When In on Ga's site next to a vacancy of N in wurtzite GaN (space group P63mc) (in its lowest form at each charge) is calculated with HSE06 hybrid DFT (remark: not checked against measurements), the change in defect formation energy at -1.5% volumetric strain under hydrostatic deformation, charge state +1, Fermi level at the VBM is 83 meV, the change in defect formation energy at +1.5% volumetric strain under hydrostatic deformation, charge state +1, Fermi level at the VBM is -91 meV, the formation enthalpy change of the defect in charge state +1 with -2% equibiaxial strain in the (001) plane, Fermi energy at the valence-band edge is 163 meV, the formation enthalpy change of the defect in charge state +1 with +2% equibiaxial strain in the (001) plane, Fermi energy at the valence-band edge is -94 meV, the formation energy at -1% strain under [100] uniaxial stress relative to the unstrained crystal, charge state +1, energetically most favourable orientation, Fermi level at the valence band maximum is 57 meV and the formation energy at +1% strain under [100] uniaxial stress relative to the unstrained crystal, charge state +1, energetically most favourable orientation, Fermi level at the valence band maximum is -24 meV. When a K–Ga defect pair (Kᵢ–Ga_Si) in α-quartz SiO₂ (lowest formation energy configuration for each q) is calculated with HSE06 hybrid DFT (remark: the supercell may bias an open shell's anisotropy; depends on the cell's size; not checked against measurements), the change in defect formation energy at -1.5% volumetric strain under hydrostatic deformation, charge state +1, Fermi level at the VBM is 127 meV, the change in defect formation energy at +1.5% volumetric strain under hydrostatic deformation, charge state +1, Fermi level at the VBM is -110 meV, the formation enthalpy change of the defect in charge state +1 with -2% equibiaxial strain in the (001) plane, Fermi energy at the valence-band edge is 386 meV, the formation enthalpy change of the defect in charge state +1 with +2% equibiaxial strain in the (001) plane, Fermi energy at the valence-band edge is -287 meV, the formation energy at -1% strain under [100] uniaxial stress relative to the unstrained crystal, charge state +1, energetically most favourable orientation, Fermi level at the valence band maximum is 34 meV and the formation energy at +1% strain under [100] uniaxial stress relative to the unstrained crystal, charge state +1, energetically most favourable orientation, Fermi level at the valence band maximum is -98 meV. When C on O's site next to Fe on Ga's site in β-Ga2O3 (space group C2/m) (in its lowest form at each charge) is calculated with HSE06 hybrid DFT (remark: the pair may not be bound; the supercell may bias an open shell's anisotropy; not checked against measurements), the formation energy relative to the unstrained crystal at -1.5% hydrostatic volume strain, defect charge 0 is 118 meV, the formation energy relative to the unstrained crystal at +1.5% hydrostatic volume strain, defect charge 0 is -116 meV, the ΔE_form (-2% biaxial strain, (001) plane, q = 0) is 550 meV, the ΔE_form (+2% biaxial strain, (001) plane, q = 0) is -525 meV, the ΔE_f (q = 0) at -1% strain under uniaxial stress along [100] is 119 meV and the ΔE_f (q = 0) at +1% strain under uniaxial stress along [100] is -114 meV. We ran HSE06 hybrid DFT on a Si–Cu defect pair (Si_As–Cu_Ga) in ZB GaAs (lowest formation energy configuration for each q) and found that its change in defect formation energy at -1.5% volumetric strain under hydrostatic deformation, charge state -1, Fermi level at the VBM is -46 meV, its change in defect formation energy at +1.5% volumetric strain under hydrostatic deformation, charge state -1, Fermi level at the VBM is 41 meV, its formation energy relative to the unstrained crystal at -2% biaxial strain in the (001) plane, most stable orientation, defect charge -1, Fermi energy at the valence band edge is -226 meV, its formation energy relative to the unstrained crystal at +2% biaxial strain in the (001) plane, most stable orientation, defect charge -1, Fermi energy at the valence band edge is -134 meV, its formation energy at -1% strain under [110] uniaxial stress relative to the unstrained crystal, charge state -1, energetically most favourable orientation, Fermi level at the valence band maximum is -137 meV and its formation energy at +1% strain under [110] uniaxial stress relative to the unstrained crystal, charge state -1, energetically most favourable orientation, Fermi level at the valence band maximum is -62 meV. When a Re-on-Ta substitution (Re_Ta) in rock-salt TaC is calculated with DFT (PBEsol) (remark: not checked against measurements), the hydrostatic strain-induced shift in formation energy at ΔV/V = -1.5% is -66 meV, the hydrostatic strain-induced shift in formation energy at ΔV/V = +1.5% is 64 meV, the ΔE_f at -2% biaxial strain in the (001) plane is -171 meV, the ΔE_f at +2% biaxial strain in the (001) plane is 125 meV, the change in defect formation energy at -1% strain under uniaxial stress along [100] is -33 meV and the change in defect formation energy at +1% strain under uniaxial stress along [100] is 28 meV. When Au in an interstitial position (Auᵢ) in alpha-Al₂O₃ (lowest formation energy configuration for each q) is calculated with HSE06 hybrid DFT (remark: not checked against measurements), the change in defect formation energy at -1.5% volumetric strain under hydrostatic deformation, charge state +1, Fermi level at the VBM is 588 meV, the change in defect formation energy at +1.5% volumetric strain under hydrostatic deformation, charge state +1, Fermi level at the VBM is -575 meV, the formation enthalpy change of the defect in charge state +1 with -2% equibiaxial strain in the (001) plane, Fermi energy at the valence-band edge is 1034 meV, the formation enthalpy change of the defect in charge state +1 with +2% equibiaxial strain in the (001) plane, Fermi energy at the valence-band edge is -719 meV, the formation energy at -1% strain under [100] uniaxial stress relative to the unstrained crystal, charge state +1, energetically most favourable orientation, Fermi level at the valence band maximum is 158 meV and the formation energy at +1% strain under [100] uniaxial stress relative to the unstrained crystal, charge state +1, energetically most favourable orientation, Fermi level at the valence band maximum is -163 meV. When a Si–Mg defect pair (Si_C–Mg_Si) in 4H-SiC (lowest formation energy configuration for each q) is calculated with HSE06 hybrid DFT (remark: not checked against measurements), the change in defect formation energy at -1.5% volumetric strain under hydrostatic deformation, charge state +3, Fermi level at the VBM is 227 meV, the change in defect formation energy at +1.5% volumetric strain under hydrostatic deformation, charge state +3, Fermi level at the VBM is -229 meV, the formation enthalpy change of the defect in charge state +3 with -2% equibiaxial strain in the (001) plane, Fermi energy at the valence-band edge is 670 meV, the formation enthalpy change of the defect in charge state +3 with +2% equibiaxial strain in the (001) plane, Fermi energy at the valence-band edge is -272 meV, the formation energy at -1% strain under [100] uniaxial stress relative to the unstrained crystal, charge state +3, energetically most favourable orientation, Fermi level at the valence band maximum is 209 meV and the formation energy at +1% strain under [100] uniaxial stress relative to the unstrained crystal, charge state +3, energetically most favourable orientation, Fermi level at the valence band maximum is -116 meV. When a Ta–Mg defect pair (Ta_Hf–Mg_Hf) in monoclinic HfO₂ (space group P2₁/c, #14) (lowest formation energy configuration for each q) is calculated with HSE06 hybrid DFT (remark: not checked against measurements), the change in defect formation energy at -1.5% volumetric strain under hydrostatic deformation, charge state -1, Fermi level at the VBM is -61 meV, the change in defect formation energy at +1.5% volumetric strain under hydrostatic deformation, charge state -1, Fermi level at the VBM is 71 meV, the formation enthalpy change of the defect in charge state -1 with -2% equibiaxial strain in the (001) plane, Fermi energy at the valence-band edge is -105 meV, the formation enthalpy change of the defect in charge state -1 with +2% equibiaxial strain in the (001) plane, Fermi energy at the valence-band edge is 78 meV, the ΔE_f (q = -1, E_F = E_VBM) at -1% strain under uniaxial stress along [100] is 20 meV and the ΔE_f (q = -1, E_F = E_VBM) at +1% strain under uniaxial stress along [100] is -18 meV.